DFT results

formula	symmetry	case	theory	remark	result
α-quartz germanium dioxide	P3₁21	oxygen divacancy, charge +1, spin 1/2, about C1 symmetry, nucleus: Ge with 4 O at 1.70 to 1.92 Å, part of the defect, 4.74 Å from the atom with the most spin	r2SCAN on HSE06 geometries	this charge is never the stable one; the isotropic part lacks core polarization	a_iso(⁷³Ge) 0.01 MHz; uniaxial part (A∥ − A_iso)/2 of the Ge-73 hyperfine tensor -0.03 MHz
CpH adsorbed on Al-terminated Al3Ti(110)	-	-	optB88-vdW//rev-vdW-DF2	the same calculation in rev-vdW-DF2 missed its lab check on binding energies	free energy of adsorption with harmonic vibrational contributions at 200 °C and 10 Pa 0.43 eV; free energy of adsorption with harmonic vibrational contributions at 300 °C and 10 Pa 0.69 eV; free energy of adsorption with harmonic vibrational contributions at 400 °C and 10 Pa 0.95 eV
copper	Fm-3m	pure shear stress on the (110) plane in the [1-10] direction	DFT-PBEsol	-	shear component of the Cauchy stress at an imposed shear strain of 15.8% 2.61 GPa; shear component of the Cauchy stress at an imposed shear strain of 17.5% 2.50 GPa
the reaction CHCHCHCHCHO* + O* → CHCHCCHCHO* + OH* on Ru(0001)	-	-	r2SCAN+rVV10//rev-vdW-DF2	the same calculation in rev-vdW-DF2 missed its lab check	activation barrier from reactants adsorbed at infinite separation 1.58 eV
amorphous In-Ga-O with In:Ga = 2:1	-	O atom (neighbours Ga at 1.86 Å (which has 3 O), In at 2.10 Å (5 O), In at 2.16 Å (5 O); 3.18 Å from the defect) at an O vacancy holding one H (charge 0; as H on metal; the missing O was bonded to 2 In and 1 Ga; nearest metals In at 1.9 Å, In at 2.0 Å, Ga at 2.7 Å, In at 3.4 Å and In at 3.6 Å)	LAK on r2SCAN geometries	a learned potential made the glass; it may ionize in a larger cell; this form is never the stable one in HSE06	spin-up minus spin-down s-electron count in the atomic PAW sphere 0.005 electrons; p spin population ρp inside the atom's PAW sphere 0.067 electrons
an isolated pair of neutral Rh and Ta atoms	-	lowest electronic state found	scalar-relativistic r2SCAN	-	highest occupied orbital eigenvalue εH at 0.35 Å -1.91 eV; highest occupied orbital eigenvalue εH at 0.4 Å -3.45 eV; highest occupied orbital eigenvalue εH at 0.45 Å -3.64 eV; highest occupied orbital eigenvalue εH at 0.5 Å -3.62 eV; highest occupied orbital eigenvalue εH at 0.6 Å -2.73 eV; highest occupied orbital eigenvalue εH at 0.7 Å -4.20 eV
Si(100)-(2×1), with one F on each dimer atom	-	etch step F2(g) → F (on a further Si and a further Si) + F (on the site's neighbour Si), with the surface's Si-Si parted (the first reaction of F2 near the Si-Si dimer bond of (*O)2(*SiF)SiF; O inserted in two of its back bonds), 1.18 nm² cell	r2SCAN+rVV10	-	zero-point contribution to the activation barrier measured from the adsorbed reactant -0.02 eV; zero-point energy correction to the TS energy with respect to the isolated reactants 0.00 eV; ΔE_ZPE of adsorption into the pre-reaction state 0.02 eV; ΔZPE_rxn (separated reactants → product) 0.04 eV
otherwise H-covered Ge(001)-2×1, with its top layer of Si	-	band of the Si-Cl stretch of Cl bonded to Si (one mode per cell) at the reacting site before the step Cl* + H* → HCl(g) (with both atoms from the first of two neighbouring top atoms that aren't dimerised (SiH-Cl and SiH-H); each site atom also has an outer H), A_cell = 2.6 nm²	rev-vdW-DF2	-	harmonic frequency ω 503 cm-1
the aqueous cleavage of the Si-O bond of SiF3-OSi(OH)3 (a cluster model of SiO2) by H2SO4	-	3 further explicit waters, etchant at 1 mol/L, its parts already together, associative path	r2SCAN-D4/SMD//B3LYP-D4	this method missed its lab check; in ωB97M-V/SMD it lies below a neighboring minimum, so is no barrier from that side	free energy of the H-transfer transition state TS3 relative to the isolated reactants at 25 °C 40.8 kJ/mol
amorphous form of InGaZnO₄	-	O atom (bonded to 1 In, 1 Ga and 1 Zn; 3.32 Å from the defect) at an O vacancy holding one H (charge +1; as H on metal; the missing O was bonded to 2 In and 2 Zn; nearest metals Zn at 1.9 Å, In at 2.0 Å, In at 2.4 Å, Zn at 2.5 Å and Zn at 3.8 Å)	LAK on r2SCAN geometries	such values missed their lab check; a learned potential made the glass; the sign means little, as η is near 1	¹⁷O quadrupolar coupling constant C_Q 3.74 MHz
zinc-blende gallium arsenide	F-43m	arsenic-on-gallium antisite, charge +1, spin 1/2, about Td symmetry, nucleus: Ga with 4 As at 2.44 to 2.47 Å, 2.47 Å from the atom with the most spin, mean of 12 alike	r2SCAN on HSE06 geometries	the isotropic part lacks core polarization; in a test radical the isotropic part was over 25% off the all-electron value	isotropic hyperfine parameter a(⁶⁹Ga) -11.3 MHz; axial hyperfine coupling constant b of ⁶⁹Ga (with A∥ = a + 2b) 0.53 MHz
an isolated pair of neutral Ne and Ta atoms	-	lowest electronic state found, classical scattering by the repulsive part of the potential, Ne striking Ta at rest, by laboratory energy	scalar-relativistic r2SCAN	not checked against measurements	nuclear stopping cross-section Sn(E) at E = 111 eV 65.6 eV Å²; nuclear stopping cross-section Sn(E) at E = 333 eV 117 eV Å²; nuclear stopping cross-section Sn(E) at E = 1112 eV 205 eV Å²; nuclear stopping cross-section Sn(E) at E = 3335 eV 306 eV Å²
B(OEt)3 adsorbed on hydroxylated α-Al2O3(0001), with 15.3 bridging OH per nm²	-	coverage 0.73 per nm², intact	r2SCAN+rVV10	-	shortest H-bond distance r(H···O), surface-donated 2.05 Å; largest C-O bond length change upon adsorption 0.013 Å
decomposition of CHNH* into CH* + NH* on the Si-terminated (021) facet of TiSi₂ in the C49 structure (cell axes a < c < b)	-	-	rev-vdW-DF2	-	TS C···N distance (bond cleavage) 2.02 Å; magnitude of the imaginary vibrational wavenumber at the saddle point, slab kept rigid 355 cm-1; net charge on the adsorbate at the saddle point (Bader partitioning) -2.08 e; zero-point energy correction to the forward activation energy -0.11 eV
theta-copper dialuminide	I4/mcm	vacant copper site	DFT-r2SCAN	not checked against measurements	relaxation volume ΔV_rel -5.9 Å3; slope of the defect formation energy versus biaxial strain in the (001) plane (tensile positive) 47 meV/%; ∂E_form/∂ε for [100] uniaxial loading with free lateral relaxation, tensile strain positive 15 meV/%
NH3 adsorbed on bare In0.5Ga0.5As(110)	-	coverage 0.69 per nm², intact	r2SCAN+rVV10	the alloy is an ordered stand-in	adsorbate net charge from Bader analysis 0.09 e; adsorption-induced vacuum level shift -0.47 eV